compound; space group; case; theory; density of states within about 0.2 eV of the Fermi energy [states/eV per atom]
PdIrGeSi; No. 6; (100) biaxial strain, ε∥ = +2.4%, ε⊥ = 0; revPBE; 0.170